Compound, Space group, System, Functional, Remark, Result
alpha-Al2O3, R-3c, "Ir on Al's site, charge +2, spin 1, about C1 symmetry, nucleus: O with 3 Al at 1.93 to 2.11 Å and 1 Ir at 1.94 Å, 1.94 Å from the atom with the most spin", DD-PBE0 on HSE06 geometries, -, isotropic ¹⁷O hyperfine coupling a -3.98 MHz; axial ¹⁷O hyperfine coupling b (A∥ = a + 2b) 5.00 MHz; quadrupole coupling eQVzz/h of ¹⁷O -4.28 MHz; net spin on the atom (in its Voronoi cell) 0.099 electrons
orthorhombic hafnium dioxide, Pca2_1, "Y–vacancy complex (Y_Hf–V_O), charge 0, spin 1/2, on the O site with 3 Hf at a mean 2.10 Å, about C1 symmetry, nucleus: O with 4 Hf at 2.09 to 2.33 Å, 2.2 Å from the atom with the most spin", DD-PBE0 on HSE06 geometries, the electron may be partly the host's own, isotropic ¹⁷O hyperfine coupling a -15.9 MHz; axial ¹⁷O hyperfine coupling b (A∥ = a + 2b) -4.84 MHz; net spin on the atom (in its Voronoi cell) 0.075 electrons
monoclinic zirconium oxide, -, "Te substitutional on O (Te_O), charge +1, spin 1/2, on the O site with 3 Zr at a mean 2.09 Å, about C1 symmetry, nucleus: O with 3 Zr at 2.11 to 2.37 Å and 1 Te at 2.40 Å, 2.4 Å from the atom with the most spin", DD-PBE0 on HSE06 geometries, this charge is never the stable one, isotropic ¹⁷O hyperfine coupling a -56.6 MHz; axial ¹⁷O hyperfine coupling b (A∥ = a + 2b) -25.2 MHz; quadrupole coupling eQVzz/h of ¹⁷O 1.96 MHz; net spin on the atom (in its Voronoi cell) 0.156 electrons